## Na$_{6}$AsPS$_{4}$Se$_{4}$ in No. 1, -1% biaxial strain in the (001) plane
PBEsol results
CBM effective mass: 0.49 mₑ

## ZrMoN$_{2}$ (zirconium molybdenum nitride) in No. 164, -4.5% biaxial strain in the (0001) plane
PBE results
ε$_{⊥}$ (normal to the (0001) plane): 2.244 %